Relaxed structures from a DFT study of these cases:
- rock-salt BaO with 1 Mg for Ba in 16 formula units; stress-free
- rock-salt MgO; stress-free

They can include metastable forms, forms that only their symmetry keeps from distorting, and reference structures, such as a clean host or a free molecule. Many lattices were held, and may come from another functional. Learned potentials proposed many of the starting structures, and made any amorphous part.

A crystal, started in the rock salt structure (Ba15MgO16), relaxed in PBEsol with the lattice free:
{"group": "R3m", "cell": {"a": 15.414, "c": 9.512}, "sites": [["Ba", "9b", 0.0849, 0.1698, 0.9077], ["Ba", "9b", 0.1639, 0.082, 0.5734], ["Ba", "9b", 0.169, 0.338, 0.5858], ["Ba", "18c", 0.0032, 0.2471, 0.2517], ["Mg", "3a", 0, 0, 0.1664], ["O", "3a", 0, 0, 0.7486], ["O", "9b", 0.0917, 0.1835, 0.437], ["O", "9b", 0.141, 0.0705, 0.1035], ["O", "9b", 0.167, 0.334, 0.0792], ["O", "18c", 0.0829, 0.4145, 0.4229]]}

A crystal, started in the rock salt structure (Ba15MgO16), relaxed in r2SCAN+rVV10 with the lattice free:
{"group": "R3m", "cell": {"a": 15.49, "c": 9.562}, "sites": [["Ba", "9b", 0.0849, 0.1699, 0.9082], ["Ba", "9b", 0.164, 0.082, 0.5738], ["Ba", "9b", 0.1692, 0.3383, 0.5873], ["Ba", "18c", 0.0034, 0.2471, 0.2524], ["Mg", "3a", 0, 0, 0.1655], ["O", "3a", 0, 0, 0.7484], ["O", "9b", 0.0917, 0.1834, 0.4367], ["O", "9b", 0.1398, 0.0699, 0.1037], ["O", "9b", 0.1669, 0.3337, 0.0781], ["O", "18c", 0.0827, 0.4146, 0.4218]]}

A crystal, started in the rock salt structure (Ba15MgO16), relaxed in LDA with the lattice free:
{"group": "R3m", "cell": {"a": 15.263, "c": 9.406}, "sites": [["Ba", "9b", 0.0848, 0.1696, 0.9075], ["Ba", "9b", 0.1641, 0.0821, 0.5732], ["Ba", "9b", 0.1695, 0.339, 0.5879], ["Ba", "18c", 0.0036, 0.2472, 0.2518], ["Mg", "3a", 0, 0, 0.1677], ["O", "3a", 0, 0, 0.7485], ["O", "9b", 0.0921, 0.1842, 0.4375], ["O", "9b", 0.1407, 0.0704, 0.1037], ["O", "9b", 0.1668, 0.3336, 0.0775], ["O", "18c", 0.0835, 0.414, 0.4223]]}
